First-principles data

| formula | symmetry | theory | result |
|---|---|---|---|
| ZnMnO2 | Pna21 | r²SCAN+U | spin-spiral energy gain over the lowest collinear state 0.0 meV per magnetic atom; fraction of the spin-twist energy cost canceled by competing exchange interactions 15 %; deviation from collinearity of the nearest mutually rotated spins in the spin spiral 0.00 degrees; twist rate of the spin spiral 0 ° per nm |
| Mg2MnVO4 | P2/m | r²SCAN+U | spin-spiral energy gain over the lowest collinear state 4.5 meV per magnetic atom; twist rate of the spin spiral 430 ° per nm; modulation period of the spiral spin structure 8 Å; deviation from collinearity of the nearest mutually rotated spins in the spin spiral 65 degrees |
| ZrMn₂Ir₃ | P3̄m1 | r2SCAN | spin-spiral energy gain over the lowest collinear state 0.0 meV per magnetic atom; twist rate of the spin spiral 0 ° per nm; deviation from collinearity of the nearest mutually rotated spins in the spin spiral 0.00 degrees |
| HfWO₄ | P2₁ | r²SCAN+U | spin-spiral energy gain over the lowest collinear state 0.0 meV per magnetic atom; twist rate of the spin spiral 0 ° per nm; deviation from collinearity of the nearest mutually rotated spins in the spin spiral 0.00 degrees |
| CdFeInTiO₆ | Pmn2₁ | r²SCAN+U | spin-spiral energy gain over the lowest collinear state 11.7 meV per magnetic atom; twist rate of the spin spiral 419 ° per nm; modulation period of the spiral spin structure 9 Å; deviation from collinearity of the nearest mutually rotated spins in the spin spiral 39 degrees |
| NaFe4In2SbO12 | P21/c | r²SCAN+U | spin-spiral energy gain over the lowest collinear state 6.4 meV per magnetic atom |
| Cs2Cu3TiF12 | R-3m | r²SCAN+U | spin-spiral energy gain over the lowest collinear state 0.0 meV per magnetic atom; twist rate of the spin spiral 0 ° per nm; deviation from collinearity of the nearest mutually rotated spins in the spin spiral 0.00 degrees |
| HfFeSi₂ | Immm | r2SCAN | spin-spiral energy gain over the lowest collinear state 0.0 meV per magnetic atom; deviation from collinearity of the nearest mutually rotated spins in the spin spiral 0.00 degrees; twist rate of the spin spiral 0 ° per nm |
| MnCoNi₂Ge₂ | Pmma | r2SCAN | spin-spiral energy gain over the lowest collinear state 0.0 meV per magnetic atom; twist rate of the spin spiral 0 ° per nm; deviation from collinearity of the nearest mutually rotated spins in the spin spiral 0.00 degrees |
| Gd3Sc5O12 | Ia-3d | r2SCAN | spin-spiral energy gain over the lowest collinear state 0.0 meV per magnetic atom; deviation from collinearity of the nearest mutually rotated spins in the spin spiral 0.00 degrees; twist rate of the spin spiral 0 ° per nm |
| YFe₃Si₂ | P6₃/mmc | r2SCAN | spin-spiral energy gain over the lowest collinear state 0.0 meV per magnetic atom; twist rate of the spin spiral 0 ° per nm; deviation from collinearity of the nearest mutually rotated spins in the spin spiral 0.00 degrees |
| Fe₂IrB₂ | P4/mbm | r2SCAN | spin-spiral energy gain over the lowest collinear state 0.0 meV per magnetic atom; twist rate of the spin spiral 0 ° per nm; deviation from collinearity of the nearest mutually rotated spins in the spin spiral 0.00 degrees |